Calculated properties

[HSE06 hybrid DFT] monoclinic hafnia, interstitial Ti atom, charge +1, spin 1/2, about Ci symmetry, nucleus: Hf with 7 O at 2.05 to 2.24 Å, 2.96 Å from the atom with the most spin, mean of 2 alike: net spin on the atom (in its Voronoi cell) = 0.041 electrons, net d spin on the atom (in its PAW sphere) = 0.034 electrons
[HSE06 hybrid DFT] diamond cubic Si (Fd-3m), interstitial Au, charge 0, spin 1/2, about Td symmetry, nucleus: Si with 4 Si at 2.34 to 2.35 Å, 4.83 Å from the atom with the most spin, mean of 4 alike (remark: this charge is never the stable one; probably depends on the cell's size): net spin on the atom (in its Voronoi cell) = 0.037 electrons, net s spin on the atom (in its PAW sphere) = 0.008 electrons, net p spin on the atom (in its PAW sphere) = 0.012 electrons
[r2SCAN on HSE06 geometries] 4H-silicon carbide, interstitial Ni atom, 4H polytype, charge +2, spin 1, about C3v symmetry, nucleus: Si with 4 C at 1.85 to 1.94 Å and 1 Ni at 2.56 Å, 2.56 Å from the atom with the most spin, mean of 3 alike: net spin on the atom (in its Voronoi cell) = 0.004 electrons
[PBEsol on HSE06 geometries] beta-silicon nitride, interstitial C atom, charge +3, spin 1/2, about Cs symmetry, nucleus: Si with 4 N at 1.70 to 1.87 Å, 2.35 Å from the atom with the most spin, mean of 2 alike: net spin on the atom (in its Voronoi cell) = 0.030 electrons
[DD-PBE0 on HSE06 geometries] alpha-quartz silica, Ge on the Si site, charge -1, spin 1/2, about C1 symmetry, nucleus: Si with 4 O at 1.60 to 1.64 Å, 2.97 Å from the atom with the most spin (remark: a lower, rearranged state exists): net spin on the atom (in its Voronoi cell) = 0.002 electrons